Simulation summary

Al2GaInO6 (R3)
functional: HSE06@PBE
calculated bandgap: 4.8 eV

Se2Te2VZr, freestanding sheet
functional: HSE06
largest atomic spin magnetic moment: 1.785 μB

Ga3In2N5 (R3m)
functional: SevenNet-l3i5 (machine-learned potential)
remark: without LO-TO splitting
top zone-centre optical mode: 649 cm^-1

lanthanum scandate (P63/mmc), uniaxial strain ε = +3% along [0001]
functional: PBEsol
static k value: 20
lab value: unstrained LaScO3 (Pnma): static permittivity 30 (298 K)

Nb3Ru8Al (R3m)
functional: SevenNet-0 (machine-learned potential)
formation energy from the elements: -0.1 eV atom⁻¹

Ba2CaS6W (I4/m)
functional: HSE06@PBE
calculated Eg^dir: 1.406 eV

2H-SiC (P63mc), -0.8% biaxial strain in the (10-10) plane
functional: GFN1-xTB (tight binding)
electron band mass: 0.54 mₑ
lab value: unstrained SiC (α, wurtzite, P63mc): electron mass 0.6 m_e

Mn2PCl (R-3m), at 4.5 GPa
functional: PBE
calculated bandgap: 0.6 eV

Al2N4ScY (Cmmm)
functional: r2SCAN
calculated Eg^dir: 1.291 eV

NiSi4Ti3 (Pm), uniaxial strain ε = +1% along [010]
functional: PBEsol
D(E) averaged from about 0.2 eV below to about 0.2 eV above EF: 0.474 states/eV per atom

Hf2NbO8Zr (Pmm2)
functional: SevenNet-0 (machine-learned potential)
mean atomic volume: 11 Å³/atom

In3NP2 (P3m1)
functional: PET-MAD-S 1.6 (machine-learned potential)
bulk modulus: 80 GPa

HfZr2SiO8 (I-4), +4.5% shear strain between [001] and [100]
functional: MACE-MPA-0 (machine-learned potential)
total energy per atom referenced to zero strain: 0.197 meV atom⁻¹
shear stress component: 0.293 GPa

strontium titanate (P63/mmc), (0001) in-plane biaxial strain of +3.6%, no out-of-plane cell relaxation
functional: PBE
electron band mass: 0.67 mₑ
lab value: SrTiO3 (Pm-3m): electron mass 1.3 m_e (density-of-states, degenerate n-type, Schottky barrier tunnelling)

zinc silicon nitride (R3m)
functional: LDA
lowest optical phonon frequency at Γ (imaginary shown as negative): 163.7 cm^-1

γ-germanium nitride, (001) plane strained biaxially by -0.75%
functional: r2SCAN
total energy per atom referenced to zero strain: 1.533 meV atom⁻¹
mean biaxial stress (tension positive): -3.356 GPa

In3N7Sc3Y (I4mm), [110]–[001] shear strain: +5.4%
functional: PBE
remark: doubtful: the gap is so narrow that the bands may be inverted
orientationally averaged effective hole mass (harmonic average): 0.345 mₑ

InLi2PTe (P4/mmm)
functional: PBEsol
calculated bandgap: 0.0 eV

Ag7Cu5SbSn3 (Pmm2)
functional: PBE
a: 4.611 Å
lattice constant b: 5.830 Å
lattice constant c: 10.51 Å
mass density: 9.110 g/cc
average nearest-neighbor distance: 2.812 Å
shortest Ag nearest-neighbour distance: 2.752 Å

Ga4SbAs3 (P-43m), on the lattice of In4SbAs3
functional: GFN1-xTB (tight binding)
remark: without LO-TO splitting
top zone-centre optical mode: 177 cm^-1

CPbSiSn (Pmm2), uniaxial strain ε = -1% along [010]
functional: rev-vdW-DF2
remark: doubtful
total energy per atom referenced to zero strain: 0.671 meV atom⁻¹

DyY (P-6m2)
functional: PET-OMat-S (machine-learned potential)
mean atomic volume: 32 Å³/atom

CoCuGeSi (Pm)
functional: r2SCAN
calculated bandgap: 0.0 eV

Ge3N8Si3 (Pm), uniaxial strain ε = -0.75% along [010]
functional: LDA
calculated bandgap: 3.5 eV

C2NbTa (P-6), 4 GPa
functional: PBE
a: 5.264 Å
lattice constant c: 6.007 Å
mass density: 10.30 g/cc
average nearest-neighbor distance: 2.159 Å
shortest Nb nearest-neighbour distance: 2.146 Å
distance from niobium to the furthest atom in its first coordination sphere: 2.192 Å

AgCuLa2Sb4 (P-4m2)
functional: PBEsol
calculated bandgap: 0.0 eV

Co3Fe (C2/m), (001) plane strained biaxially by -1.2%
functional: MEAM (force field)
total energy per atom referenced to zero strain: 2.756 meV atom⁻¹
mean biaxial stress (tension positive): -3.244 GPa

MoReTe4 (P-6m2)
functional: PBE
magnetic moment: 0.0 μ_B/atom

Mg7O8Zn (Cmmm), uniaxial strain ε = -2.25% along [100]
functional: PBE
remark: doubtful
orientationally averaged effective hole mass (harmonic average): 1.820 mₑ

MoSeTe, freestanding sheet, uniaxial strain εxx = -3%, x ∥ shortest lattice vector
functional: Stillinger-Weber (force field)
total energy per atom referenced to zero strain: 8.832 meV atom⁻¹
uniaxial stress (tension positive): -2.786 N/m

aluminum niobate (Cmmm), uniaxial strain ε = +3% along [001]
functional: HSE06@PBE
calculated Eg^dir: 3.624 eV

InGaBi2 (P4/mmm), +4.5% biaxial strain in the (001) plane
functional: MS2
remark: doubtful
mean magnitude of the group velocity on the Fermi surface: 9.393 10⁵ m/s